{"compound": "film of AlInP2(100) (P-4m2) [zincblende (110)] on CuBr(110) (F-43m)", "method": "r²SCAN+rVV10", "remark": "this method missed its lab check", "valence band offset (film relative to the substrate) [eV]": -0.50, "conduction band offset (film relative to the substrate) [eV]": 0.44}
{"compound": "Au(001) on ZnF2(110) (rutile structure)", "method": "r²SCAN+rVV10", "remark": "this method failed a lab check: a work of adhesion's change between two substrates", "work of separation (WoS) [J/m^2]": 0.55, "min(W_sep, 2γ_metal) [J/m^2]": 0.55, "wetting angle [°]": 127}
{"compound": "film of W(110) (Im-3m) on Cu3Al(100) (Pmmn)", "method": "r²SCAN+rVV10", "work of interfacial separation [J/m^2]": 4.14, "shortest distance across the interface [Å]": 2.49, "interfacial contact potential [eV]": 0.14}
{"compound": "film of MoP2(010) (Cmc21) on ZrO2(100) (Pca21)", "method": "r²SCAN+rVV10", "remark": "this method failed a lab check: work of separation", "work of interfacial separation [J/m^2]": 0.69}
{"compound": "film of HoHg(100) (Pm-3m) on Sr3SiO5(101) (P4/ncc)", "method": "r²SCAN+rVV10", "remark": "this method failed a lab check: work of separation", "work of interfacial separation [J/m^2]": 1.77}
{"compound": "BL HfNI", "method": "r²SCAN+rVV10", "interlayer separation energy [J/m^2]": 0.298, "tangential interface stiffness (Kt) [GPa/nm]": 10.0, "gap between the layers' outermost nuclei [Å]": 3.582}
{"compound": "Ir(111)/Al2O3(100) (β-gallia structure) stack", "method": "r²SCAN+rVV10", "interface spacing [Å]": 2.55}
{"compound": "film of PbTiO3(100) (Pm-3m) on PbS(100) (Fm-3m)", "method": "r²SCAN+rVV10 with HSE06 band edges", "valence band offset (film relative to the substrate) [eV]": -1.68}
{"compound": "W(110)/BeO(10−10) (wurtzite structure) stack", "method": "r²SCAN+rVV10", "remark": "this method failed a lab check: a work of adhesion's change between two substrates", "work of separation (WoS) [J/m^2]": 1.14, "min(W_sep, 2γ_metal) [J/m^2]": 1.14, "wetting angle [°]": 135}
{"compound": "interstitial F at the Ge/Si(111) interface", "system": "1.95 × 10¹⁴ atoms per square centimeter", "method": "HSE06", "remark": "another sort of site lies lower", "interface segregation energy E_seg with respect to bulk Si [eV]": 0.11, "interface segregation energy E_seg with respect to bulk Ge [eV]": -0.04, "solute energy difference (germanium interior minus silicon interior) [eV]": 0.15}
{"compound": "film of SrS2(112) (I4/mcm) on Bi2O2Se(103) (I4/mmm)", "method": "r²SCAN+rVV10 with HSE06 band edges", "valence band offset (film relative to the substrate) [eV]": 0.71}
{"compound": "La5Si3 on Si(001), with segregated P", "method": "r2SCAN", "interfacial energy [J/m^2]": -0.26}